Calculated properties

- La_i in amorphous Ru$_{70}$Ta$_{30}$, atom relaxed after insertion at the largest voids, unweighted mean over sites: PBEsol on r²SCAN geometries (remark: the same calculation in r2SCAN missed its lab check; a learned potential made the glass; single hops understate the barrier to diffusion) activation energy of the lowest-barrier elementary jump 2.42 eV
- an extra Y atom in amorphous W4N, relaxed from the largest voids, mean over sites: r²SCAN (remark: this method missed its lab check; a learned potential made the glass; single hops understate the barrier to diffusion) activation energy of the lowest-barrier elementary jump 2.59 eV, saddle-point energy of the lowest-barrier hop relative to bulk Y 2.91 eV